Q: What does r2SCAN ΔSCF on r2SCAN+rVV10 geometries give for a surface Ga atom (bonded to H and 3 O; 1.9 Å below the adsorbate-free surface's top heavy atom) beside reacted SiH(NMe2)3 (split into C6H18N3Si (on O and Zn) and H (on Ga)) on bare amorphous InGaZnO4 (coverage 0.86 per nm²) (remark: its lab check passed, but had no case like this; one small patch, and a learned potential made the glass; other products may be lower)?
A: The Ga 2p3/2 CLS relative to the substrate component is -0.14 eV, the Ga 2p3/2 CLS in the initial-state approximation, relative to the substrate peak is -0.18 eV and the Ga 2p3/2 final-state shift vs. the substrate line is 0.04 eV.

Task: estimate the PBEsol ΔSCF on r2SCAN+rVV10 geometries result for a surface Ga atom (bonded to 3 N, and to C of the adsorbate; 0.2 Å above the adsorbate-free surface's top heavy atom) beside reacted SiMe3Cl (split into C2H6ClSi (on Ga and N) and CH3 (on Ga)) on bare GaN(10-10) (coverage 1.01 per nm²) (remark: its lab check passed, but had no case like this; other products may be lower).
Answer: Ga 2p3/2 CLS relative to the substrate component 0.37 eV

Task: estimate the r2SCAN ΔSCF on r2SCAN+rVV10 geometries result for a Ga atom (in C2H8GaHfO3; bonded to 2 O and 2 C) of the adsorbed product of the step Hf-O-H* + GaMe3 → Hf-O-GaMe2* + CH4 (earlier: HfCl4 binds at O-H and loses Cl as HCl, then H2O replaces the grafted group's Cl with OH, releasing HCl (three times)) on (101) surface of α-cristobalite SiO₂ with a single-silanol density of 4.9 nm⁻² (coverage 0.61 per nm²) (remark: not checked against measurements; the product may have lower forms).
Answer: Ga 2p3/2 core-level shift (CLS) from gallium coordinated to 3 C in an isolated GaMe3 molecule -0.30 eV, initial-state part of the Ga 2p3/2 shift (relative to Ga bonded to 3 C in gaseous GaMe3) 0.23 eV and final-state (screening) part of the Ga 2p3/2 shift (relative to Ga bonded to 3 C in gaseous GaMe3) -0.53 eV